Simulation summary

Calculations on the (100) facet of Nb-Mo-Ga compound Nb2MoGa2 (space group P4/mbm, tetragonal) (10.1 Å film) with GGA-PBEsol yield an average DOS within approximately ±0.2 eV of the Fermi level of 0.726 states/eV per atom. Calculations on RuCu (space group P-6m2) with r²SCAN yield an average DOS within approximately ±0.2 eV of the Fermi level of 1.181 states/eV per atom and an average Fermi velocity of 3.793 10⁵ m/s. Calculations on the (100) surface of V2MoB4 (space group Immm) (7.5 Å film) with OFR2 yield an average DOS within approximately ±0.2 eV of the Fermi level of 0.489 states/eV per atom. With DFT-LDA, we obtain for the (11-20) surface of CuSnSb (space group P3m1) (10.1 Å film) an average DOS within approximately ±0.2 eV of the Fermi level of 0.398 states/eV per atom. With HSE, we obtain for the (10-10) facet of Sr-Mg-Zn compound Sr2Mg6Zn3 (space group P-62m, hexagonal) (14.7 Å film) (remark: doubtful) an average DOS within approximately ±0.2 eV of the Fermi level of 0.526 states/eV per atom. With GGA-PBEsol, we obtain for the (001) facet of hafnium carbide Hf2C (space group Fd-3m, cubic) (13.8 Å film) an average DOS within approximately ±0.2 eV of the Fermi level of 0.451 states/eV per atom. Calculations on a slab cut parallel to the (100) plane of barium silver copper antimonide BaAgCuSb2 (about 7 Å thick (on the ordered crystal's own axes), with Co for the outermost Cu) with GGA-PBEsol yield an average DOS within approximately ±0.2 eV of the Fermi level of 0.693 states/eV per atom, a spin polarization around the Fermi energy of 1.75 % and a largest atomic spin magnetic moment of 0.387 μ_B. Calculations on the (110) facet of Zr-In-Sn compound ZrInSn2 (space group P4/mmm, tetragonal) (10.9 Å film) with GGA-PBEsol yield an average DOS within approximately ±0.2 eV of the Fermi level of 0.567 states/eV per atom. Calculations on the (10-10) facet of Ru-Ir compound Ru2Ir (space group P-3m1, trigonal) (4.7 Å film) with r²SCAN (remark: doubtful) yield an average DOS within approximately ±0.2 eV of the Fermi level of 1.266 states/eV per atom. Calculations on the (110) facet of Sc-Ru-In compound Sc2RuIn (space group P4/mmm, tetragonal) (6.9 Å film) with v2-sregTM yield an average DOS within approximately ±0.2 eV of the Fermi level of 0.875 states/eV per atom. Calculations on the (001) facet of Fe-Co-Pt compound Fe2Co3Pt4 (space group C2/m, monoclinic) (7.5 Å film) with PBEsol+SOC yield an average DOS within approximately ±0.2 eV of the Fermi level of 1.153 states/eV per atom, a largest atomic spin magnetic moment of 2.838 μ_B and a magnitude of the largest atomic orbital magnetic moment of 0.110 μ_B. With GGA-PBEsol, we obtain for the (11-20) facet of Sc-Au-Ag-Ga compound ScAu2AgGa2 (space group P-3m1, trigonal) (8.9 Å film) an average DOS within approximately ±0.2 eV of the Fermi level of 0.520 states/eV per atom. Calculations on the (001) facet of Cr-Pd compound CrPd4 (space group I4/m, tetragonal) (7.7 Å film) with r²SCAN+rVV10 (remark: not the ground state) yield an average DOS within approximately ±0.2 eV of the Fermi level of 1.070 states/eV per atom, a spin polarization around the Fermi energy of 63.68 % and a largest atomic spin magnetic moment of 3.772 μ_B. Calculations on a slab cut parallel to the (110) plane of Co-Pt-Ni compound Co2PtNi2 (about 7 Å thick (on the ordered crystal's own axes), with Al for the outermost Pt) with r²SCAN yield an average DOS within approximately ±0.2 eV of the Fermi level of 0.815 states/eV per atom, a spin polarization around the Fermi energy of -62.76 % and a largest atomic spin magnetic moment of 2.096 μ_B. Calculations on a (101) film of Ca2LaAu2 (about 8 Å thick (on the ordered crystal's own axes), with Ba for the outermost Ca) with GGA-PBEsol yield an average DOS within approximately ±0.2 eV of the Fermi level of 0.943 states/eV per atom. Calculations on the Sc-Co-Ag compound Sc5CoAg4 (space group P4/mmm, tetragonal) with PBEsol+SOC yield an average DOS within approximately ±0.2 eV of the Fermi level of 0.870 states/eV per atom, a largest atomic spin magnetic moment of 0.826 μ_B and a magnitude of the largest atomic orbital magnetic moment of 0.052 μ_B. With rev-vdW-DF2, we obtain for the (001) surface of YIr4Ge6 (space group I-42m) (8.9 Å film) an average DOS within approximately ±0.2 eV of the Fermi level of 0.379 states/eV per atom. With optB88-vdW, we obtain for the (100) facet of Sr-Mg-Pd compound SrMgPd (space group Pnma, orthorhombic) (11.3 Å film) an average DOS within approximately ±0.2 eV of the Fermi level of 0.509 states/eV per atom. Calculations on the Mg-Hf-Ni-Cu compound MgHfNiCu (space group F-43m, cubic) with GGA-PBEsol yield an average DOS within approximately ±0.2 eV of the Fermi level of 0.715 states/eV per atom, an average Fermi velocity of 4.332 10⁵ m/s, a G_Hill of 53.21 GPa, a VRH-averaged elastic modulus E of 140.0 GPa, a C11 of 177.5 GPa and a C12 of 101.4 GPa. With DFT-LDA, we obtain for NiAgCu2 (space group R3m) an average DOS within approximately ±0.2 eV of the Fermi level of 0.559 states/eV per atom and an average Fermi velocity of 5.213 10⁵ m/s. With HSEsol, we obtain for the (100) facet of calcium iron nickel arsenide CaFeNiAs2 (space group I-4m2, tetragonal) (6.0 Å film) (remark: not the ground state) an average DOS within approximately ±0.2 eV of the Fermi level of 0.298 states/eV per atom, a spin polarization around the Fermi energy of 30.61 % and a largest atomic spin magnetic moment of 3.162 μ_B. With GGA-PBEsol, we obtain for an aluminum diboride(11-20) slab (space group P6/mmm, hexagonal) (7.5 Å film) an average DOS within approximately ±0.2 eV of the Fermi level of 0.192 states/eV per atom. With GGA-PBEsol, we obtain for the (11-20) surface of CaScCu2Ge2 (space group P-3m1) (6.3 Å film) an average DOS within approximately ±0.2 eV of the Fermi level of 0.725 states/eV per atom. With MGGAC, we obtain for the (11-20) facet of zirconium tantalum aluminum carbide Zr3Ta2AlC2 (space group P3m1, trigonal) (6.3 Å film) an average DOS within approximately ±0.2 eV of the Fermi level of 0.634 states/eV per atom. Calculations on the Mn-Pd compound MnPd8 (space group I4/mmm, tetragonal) with HSE yield an average DOS within approximately ±0.2 eV of the Fermi level of 0.442 states/eV per atom, a spin polarization around the Fermi energy of -56.79 % and a largest atomic spin magnetic moment of 4.392 μ_B. Calculations on the Ta-Ru compound Ta4Ru (space group I4/m, tetragonal) with GGA-PBEsol yield an average DOS within approximately ±0.2 eV of the Fermi level of 0.629 states/eV per atom. With DFT-LDA, we obtain for the (110) facet of Co-Pt compound CoPt3 (space group P4/mmm, tetragonal) (3.8 Å film) an average DOS within approximately ±0.2 eV of the Fermi level of 1.822 states/eV per atom, a spin polarization around the Fermi energy of -29.74 % and a largest atomic spin magnetic moment of 2.045 μ_B. Calculations on a (10-10) film of TiNbNi2Zn2 (about 15 Å thick) with GGA-PBEsol yield an average DOS within approximately ±0.2 eV of the Fermi level of 0.750 states/eV per atom. Calculations on a slab cut parallel to the (010) plane of Ba-Ag compound BaAg (about 10 Å thick, with Cd for the outermost Ag) with optB88-vdW yield an average DOS within approximately ±0.2 eV of the Fermi level of 0.868 states/eV per atom. Calculations on the (110) facet of Mg-La-Ag-In compound MgLaAgIn (space group F-43m, cubic) (7.7 Å film) with HSE03+SOC yield an average DOS within approximately ±0.2 eV of the Fermi level of 0.434 states/eV per atom. Calculations on the (110) facet of W-Ir-Ga compound WIr2Ga (space group P4/mmm, tetragonal) (6.0 Å film) with r²SCAN+SOC yield an average DOS within approximately ±0.2 eV of the Fermi level of 0.706 states/eV per atom. Calculations on the (100) facet of Ag-Al compound Ag2Al (space group P4/nmm, tetragonal) (5.7 Å film) with MS-PBEl yield an average DOS within approximately ±0.2 eV of the Fermi level of 0.314 states/eV per atom.